First-principles data

[HSE06+D3] C10H8I2N2Pt [C2/c, No. 15], at 1 GPa (remark: doubtful): m_e* = 2.34 m_e
[HISS] Ag2CoGeSe4 [Pmn2_1, No. 31], spins parallel: total magnetic moment per atom = 0.4 μB per atom